Task: estimate the a dielectric-dependent hybrid+SOC result for the interface of β-AlGaO$_3$ with β-AlIn$_{0.5}$Ga$_{0.5}$O$_3$ grown on β-Ga$_2$O$_3$(001).
Answer: ΔE$_c$ (β-AlIn$_{0.5}$Ga$_{0.5}$O$_3$ relative to β-AlGaO$_3$) -0.730 eV, calculated E$_g$(β-AlGaO$_3$) 6.04 eV and calculated E$_g$(β-AlIn$_{0.5}$Ga$_{0.5}$O$_3$) 5.14 eV

Task: estimate the HSE06+SOC result for the interface of GaP with Al$_{0.5}$Ga$_{0.5}$P grown on GaP(110).
Answer: ΔE$_c$ (Al$_{0.5}$Ga$_{0.5}$P relative to GaP) -0.309 eV, ΔE$_v$ (GaP relative to Al$_{0.5}$Ga$_{0.5}$P) 0.291 eV, calculated E$_g$(GaP) 2.22 eV and calculated E$_g$(Al$_{0.5}$Ga$_{0.5}$P) 2.20 eV

Task: estimate the HSE06+SOC result for the interface of Al$_{0.625}$Ga$_{0.375}$P with AlAs$_{0.3125}$P$_{0.6875}$ grown on GaAs$_{0.1875}$P$_{0.8125}$(001).
Answer: ΔE$_c$ (AlAs$_{0.3125}$P$_{0.6875}$ relative to Al$_{0.625}$Ga$_{0.375}$P) -0.168 eV, ΔE$_v$ (Al$_{0.625}$Ga$_{0.375}$P relative to AlAs$_{0.3125}$P$_{0.6875}$) -0.0173 eV, calculated E$_g$(Al$_{0.625}$Ga$_{0.375}$P) 2.20 eV and calculated E$_g$(AlAs$_{0.3125}$P$_{0.6875}$) 2.01 eV

Q: What does HSE06+SOC give for the interface of GaAs$_{0.8125}$P$_{0.1875}$ with Al$_{0.3125}$Ga$_{0.6875}$As grown on GaAs(110)?
A: The ΔE$_c$ (Al$_{0.3125}$Ga$_{0.6875}$As relative to GaAs$_{0.8125}$P$_{0.1875}$) is 0.172 eV, the ΔE$_v$ (GaAs$_{0.8125}$P$_{0.1875}$ relative to Al$_{0.3125}$Ga$_{0.6875}$As) is 0.114 eV, the calculated E$_g$(GaAs$_{0.8125}$P$_{0.1875}$) is 1.43 eV and the calculated E$_g$(Al$_{0.3125}$Ga$_{0.6875}$As) is 1.72 eV.

Task: estimate the HSE06+SOC result for GaAs0.875Sb0.125/GaAs on GaAs(001).
Answer: ΔE$_c$ (GaAs relative to GaAs$_{0.875}$Sb$_{0.125}$) 0.0321 eV, ΔE$_v$ (GaAs$_{0.875}$Sb$_{0.125}$ relative to GaAs) 0.215 eV, calculated E$_g$(GaAs$_{0.875}$Sb$_{0.125}$) 1.06 eV and calculated E$_g$(GaAs) 1.30 eV

Q: What does a dielectric-dependent hybrid+SOC give for Ca0.5Pb0.5HfO3/SrZr0.75Hf0.25O3 on Ba0.5Sr0.5Hf0.25Sn0.75O3(001) (remark: this method failed a lab check: barrier for electrons)?
A: The ΔE$_c$ (SrZr$_{0.75}$Hf$_{0.25}$O$_3$ relative to Ca$_{0.5}$Pb$_{0.5}$HfO$_3$) is 0.246 eV.

Q: What does HSE06+SOC give for the interface of Ge$_{0.96875}$Sn$_{0.03125}$ with Si$_{0.75}$Ge$_{0.25}$ grown on Si$_{0.75}$Ge$_{0.25}$(001)?
A: The ΔE$_c$ (Si$_{0.75}$Ge$_{0.25}$ relative to Ge$_{0.96875}$Sn$_{0.03125}$) is -0.327 eV, the ΔE$_v$ (Ge$_{0.96875}$Sn$_{0.03125}$ relative to Si$_{0.75}$Ge$_{0.25}$) is 0.854 eV, the calculated E$_g$(Ge$_{0.96875}$Sn$_{0.03125}$) is 0.493 eV and the calculated E$_g$(Si$_{0.75}$Ge$_{0.25}$) is 1.02 eV.

Q: What does HSE06+SOC give for the interface of Al$_{0.3125}$Ga$_{0.6875}$As$_{0.8125}$P$_{0.1875}$ with In$_{0.25}$Al$_{0.75}$P grown on In$_{0.25}$Al$_{0.75}$P(001)?
A: The ΔE$_c$ (In$_{0.25}$Al$_{0.75}$P relative to Al$_{0.3125}$Ga$_{0.6875}$As$_{0.8125}$P$_{0.1875}$) is -0.390 eV, the ΔE$_v$ (Al$_{0.3125}$Ga$_{0.6875}$As$_{0.8125}$P$_{0.1875}$ relative to In$_{0.25}$Al$_{0.75}$P) is 0.704 eV, the calculated E$_g$(Al$_{0.3125}$Ga$_{0.6875}$As$_{0.8125}$P$_{0.1875}$) is 1.88 eV and the calculated E$_g$(In$_{0.25}$Al$_{0.75}$P) is 2.20 eV.

Task: estimate the HSE06+SOC result for the interface of In$_{0.4375}$Ga$_{0.5625}$As with InAs$_{0.8125}$P$_{0.1875}$ grown on InP(001).
Answer: ΔE$_c$ (InAs$_{0.8125}$P$_{0.1875}$ relative to In$_{0.4375}$Ga$_{0.5625}$As) -0.0864 eV, ΔE$_v$ (In$_{0.4375}$Ga$_{0.5625}$As relative to InAs$_{0.8125}$P$_{0.1875}$) -0.0304 eV, calculated E$_g$(In$_{0.4375}$Ga$_{0.5625}$As) 0.627 eV and calculated E$_g$(InAs$_{0.8125}$P$_{0.1875}$) 0.511 eV

Task: estimate the HSE06+SOC result for the interface of ZnS$_{0.1875}$Se$_{0.5}$Te$_{0.3125}$ with ZnSe grown on ZnSe(001).
Answer: ΔE$_c$ (ZnSe relative to ZnS$_{0.1875}$Se$_{0.5}$Te$_{0.3125}$) -0.0724 eV, ΔE$_v$ (ZnS$_{0.1875}$Se$_{0.5}$Te$_{0.3125}$ relative to ZnSe) 0.442 eV, calculated E$_g$(ZnS$_{0.1875}$Se$_{0.5}$Te$_{0.3125}$) 1.95 eV and calculated E$_g$(ZnSe) 2.32 eV

Task: estimate the HSE06+SOC result for the interface of AlP$_{0.8125}$Sb$_{0.1875}$ with GaP$_{0.5}$Sb$_{0.5}$ grown on AlAs(001).
Answer: ΔE$_c$ (GaP$_{0.5}$Sb$_{0.5}$ relative to AlP$_{0.8125}$Sb$_{0.1875}$) 0.613 eV, ΔE$_v$ (AlP$_{0.8125}$Sb$_{0.1875}$ relative to GaP$_{0.5}$Sb$_{0.5}$) -0.836 eV, calculated E$_g$(AlP$_{0.8125}$Sb$_{0.1875}$) 1.50 eV and calculated E$_g$(GaP$_{0.5}$Sb$_{0.5}$) 1.28 eV

Q: What does HSE06+SOC give for the interface of GaAs with In$_{0.0625}$Al$_{0.9375}$As grown on GaAs(001)?
A: The ΔE$_c$ (In$_{0.0625}$Al$_{0.9375}$As relative to GaAs) is 0.116 eV, the ΔE$_v$ (GaAs relative to In$_{0.0625}$Al$_{0.9375}$As) is 0.497 eV, the calculated E$_g$(GaAs) is 1.30 eV and the calculated E$_g$(In$_{0.0625}$Al$_{0.9375}$As) is 1.92 eV.

Q: What does HSE06+SOC give for the interface of Si with Si$_{0.28125}$Ge$_{0.71875}$ grown on Si(001)?
A: The ΔE$_c$ (Si$_{0.28125}$Ge$_{0.71875}$ relative to Si) is 0.260 eV, the ΔE$_v$ (Si relative to Si$_{0.28125}$Ge$_{0.71875}$) is -0.752 eV, the calculated E$_g$(Si) is 1.12 eV and the calculated E$_g$(Si$_{0.28125}$Ge$_{0.71875}$) is 0.630 eV.

Task: estimate the HSE06+SOC result for In0.3125Al0.25Ga0.4375As0.4375P0.5625/Al0.1875Ga0.8125As on GaAs(001).
Answer: ΔE$_c$ (Al$_{0.1875}$Ga$_{0.8125}$As relative to In$_{0.3125}$Al$_{0.25}$Ga$_{0.4375}$As$_{0.4375}$P$_{0.5625}$) -0.110 eV, ΔE$_v$ (In$_{0.3125}$Al$_{0.25}$Ga$_{0.4375}$As$_{0.4375}$P$_{0.5625}$ relative to Al$_{0.1875}$Ga$_{0.8125}$As) -0.235 eV, calculated E$_g$(In$_{0.3125}$Al$_{0.25}$Ga$_{0.4375}$As$_{0.4375}$P$_{0.5625}$) 1.88 eV and calculated E$_g$(Al$_{0.1875}$Ga$_{0.8125}$As) 1.53 eV

Task: estimate the HSE06+SOC result for the interface of AlP$_{0.5625}$Sb$_{0.4375}$ with GaP$_{0.5}$Sb$_{0.5}$ grown on AlAs(001).
Answer: ΔE$_c$ (GaP$_{0.5}$Sb$_{0.5}$ relative to AlP$_{0.5625}$Sb$_{0.4375}$) 0.412 eV, ΔE$_v$ (AlP$_{0.5625}$Sb$_{0.4375}$ relative to GaP$_{0.5}$Sb$_{0.5}$) -0.408 eV, calculated E$_g$(AlP$_{0.5625}$Sb$_{0.4375}$) 1.28 eV and calculated E$_g$(GaP$_{0.5}$Sb$_{0.5}$) 1.28 eV

Task: estimate the HSE06+SOC result for the interface of In$_{0.375}$Ga$_{0.625}$As$_{0.6875}$Sb$_{0.3125}$ with In$_{0.1875}$Al$_{0.6875}$Ga$_{0.125}$Sb grown on GaAs$_{0.125}$Sb$_{0.875}$(001).
Answer: ΔE$_c$ (In$_{0.1875}$Al$_{0.6875}$Ga$_{0.125}$Sb relative to In$_{0.375}$Ga$_{0.625}$As$_{0.6875}$Sb$_{0.3125}$) 1.02 eV, ΔE$_v$ (In$_{0.375}$Ga$_{0.625}$As$_{0.6875}$Sb$_{0.3125}$ relative to In$_{0.1875}$Al$_{0.6875}$Ga$_{0.125}$Sb) -0.110 eV, calculated E$_g$(In$_{0.375}$Ga$_{0.625}$As$_{0.6875}$Sb$_{0.3125}$) 0.257 eV and calculated E$_g$(In$_{0.1875}$Al$_{0.6875}$Ga$_{0.125}$Sb) 1.16 eV